Simulation summary

crystal & space group & theory & remark & result \\
\hline
CrNb3(PO4)6 & R3 & r²SCAN+U and HSE06 & - & elastic stiffness C11 143 GPa; elastic stiffness C12 27.0 GPa; elastic stiffness C13 50.1 GPa; elastic stiffness C33 70.8 GPa; elastic stiffness C44 53.6 GPa; elastic stiffness C14 -10.7 GPa \\
LuTa3O9 & Pnma & r2SCAN meta-GGA & - & highest phonon frequency ω_max 932 cm⁻¹; highest zone-centre LO frequency 932 cm⁻¹; mean phonon frequency 378 cm⁻¹; Debye temperature θD from the average phonon frequency 725 K; max. phononic bandgap width 0 cm⁻¹; ZPE 70.3 meV atom⁻¹ \\
Sr(BrO3)2 & Cc, #9 & r2SCAN meta-GGA & signs depend on the cell's orientation & frequency-doubling coefficient d11 -2.46 pm/V; frequency-doubling coefficient d13 -1.10 pm/V; frequency-doubling coefficient d31 0.50 pm/V; frequency-doubling coefficient d12 -0.48 pm/V; frequency-doubling coefficient d32 0.13 pm/V; frequency-doubling coefficient d33 0.06 pm/V \\
BaReH9 & Cmcm & r2SCAN meta-GGA & - & u_rms(H) along a at 298 K 0.203 angstrom; rms displacement of H along the b axis at 298 K 0.212 angstrom; root mean square atomic displacement (H, ∥ c, 298 K) 0.197 angstrom \\